Computed values

r²SCAN run on Ti3SnN in Pm-3m finished: formation enthalpy = -0.98 eV per atom
r²SCAN run on Nb3Mo2Ru in Cmmm finished: K_0 = 234 GPa